Simulation summary

Compound, System, Theory, Remark, Result
Si36N22C28H54 model of a-SiCN:H at 39 at% H, "reaction Si-N + NH3 → Si-NH2 + H-N of one molecule with one Si-N bond, one typical 1.72 Å Si–N bond, bonded neighbours: 2 N and 2 C for the target Si, 3 Si for the outgoing N, whose back-bonds lie at 113° and 121° to the bond", r2SCAN+rVV10, this method missed its lab check on reaction energies; the glass is a bond-switching model; other bonds change too; the attacked bond doesn't fully break, "ΔG_rxn (25 °C, each gas at 1 bar) 2.01 eV; ΔG_rxn (400 °C, each gas at 1 bar) 2.65 eV; ΔG_rxn (900 °C, each gas at 1 bar) 3.45 eV"
amorphous HfO2 network, "reaction Hf-O + HBr → Hf-Br + H-O of one molecule with one Hf-O bond, one typical site: 2.12 Å bond, attacked Hf with 6 O neighbors, leaving O with 4 Hf neighbors, angles to the bond 89°, 102° and 137°", r2SCAN+rVV10, this method missed its lab check on reaction energies; a learned potential made the glass; other bonds change too; the search is unsure in glasses with a metal; the molecule falls apart with no barrier, "ΔG_rxn (25 °C, each gas at 1 bar) 3.17 eV; ΔG_rxn (400 °C, each gas at 1 bar) 3.80 eV; ΔG_rxn (900 °C, each gas at 1 bar) 4.62 eV"
a-SiO2 with OH:Si = 1:6 (Si36O75H6 cell), "reaction Si-OH + H2 → Si-H + H2O of one molecule with one Si-OH bond, scissile bond 1.62 Å, one site picked for a low-lying TS, Si reaction center bound to 4 O, departing O bound to 1 H and 1 Si at 118° from the scissile bond", r2SCAN+rVV10, this method missed its lab check on reaction energies; the glass is a bond-switching model, "reaction free energy ΔG (T = 25 °C, p = 1 bar for each gas, byproduct desorbed into the gas) 1.22 eV; reaction free energy ΔG (T = 400 °C, p = 1 bar for each gas, byproduct desorbed into the gas) 1.12 eV; reaction free energy ΔG (T = 900 °C, p = 1 bar for each gas, byproduct desorbed into the gas) 1.02 eV"
amorphous MgSiO3, "reaction Si-O + NH3 → Si-NH2 + H-O of one molecule with one Si-O bond, at one 1.61 Å bond picked as typical, with the attacked Si bonded to 4 O, and the leaving O to 1 Si and 3 Mg at angles of 82°, 99° and 113° to the bond", r2SCAN+rVV10, this method missed its lab check on reaction energies; a learned potential made the glass; other bonds change too; the search is unsure in glasses with a metal; the attacked bond doesn't fully break, "ΔG_rxn (25 °C, each gas at 1 bar) 1.96 eV; ΔG_rxn (400 °C, each gas at 1 bar) 2.61 eV; ΔG_rxn (900 °C, each gas at 1 bar) 3.44 eV"
non-crystalline SiC hydrogenated to 42 at.% H (cell formula Si40C44H60), "reaction Si-Si + HF → Si-F + H-Si of one molecule with one Si-Si bond, scission of a representative 2.48 Å Si–Si bond, attacked end attached to 3 C and 1 Si, leaving end to 3 C and 1 Si at 99°, 107° and 110° relative to the scissile bond", r2SCAN+rVV10, this method missed its lab check on reaction energies; the glass is a bond-switching model, "ΔG_rxn (25 °C, each gas at 1 bar) 0.59 eV; ΔG_rxn (400 °C, each gas at 1 bar) 1.21 eV; ΔG_rxn (900 °C, each gas at 1 bar) 2.02 eV"
amorphous HfSiO4, "reaction Si-O + H2O → Si-OH + H-O of one molecule with one Si-O bond, at one 1.61 Å bond picked as typical, with the attacked Si bonded to 4 O, and the leaving O to 1 Si and 2 Hf at angles of 96° and 159° to the bond", r2SCAN+rVV10, this method missed its lab check on reaction energies; a learned potential made the glass; other bonds change too; the search is unsure in glasses with a metal; the attacked bond doesn't fully break, "ΔG_rxn (25 °C, each gas at 1 bar) 0.58 eV; ΔG_rxn (400 °C, each gas at 1 bar) 1.22 eV; ΔG_rxn (900 °C, each gas at 1 bar) 2.03 eV"
amorphous Hf2Si2O5N2 network, "reaction Si-O + HF → Si-F + H-O of one molecule with one Si-O bond, at one 1.64 Å bond picked for a low transition state and for a low product, with the attacked Si bonded to 3 O and 1 N, and the leaving O to 1 Si and 2 Hf at angles of 90° and 138° to the bond", r2SCAN+rVV10, this method missed its lab check on reaction energies; a learned potential made the glass; other bonds change too; the search is unsure in glasses with a metal; the attacked bond doesn't fully break, "ΔG_rxn (25 °C, each gas at 1 bar) -0.53 eV; ΔG_rxn (400 °C, each gas at 1 bar) 0.02 eV; ΔG_rxn (900 °C, each gas at 1 bar) 0.72 eV"
amorphous Si2N2O network, "reaction Si-O + H2O → Si-OH + H-O of one molecule with one Si-O bond, single site chosen for a low-energy transition state: bond length 1.63 Å, Si under attack with 3 O and 1 N neighbors, departing O with 2 Si neighbors and a bond angle of 122°", r2SCAN+rVV10, this method missed its lab check on reaction energies; a learned potential made the glass; the attacked bond doesn't fully break, "ΔG_rxn (25 °C, each gas at 1 bar) -0.02 eV; ΔG_rxn (400 °C, each gas at 1 bar) 0.61 eV; ΔG_rxn (900 °C, each gas at 1 bar) 1.41 eV"